Simulation summary

## O2 as a molecular interstitial in an amorphous InGaZnO4 matrix
r2SCAN meta-GGA results
remark: a learned potential made the glass; not checked against measurements, and a related check on crystals missed
standard deviation over sites beside voids of the effective correlation energy U: 0.45 eV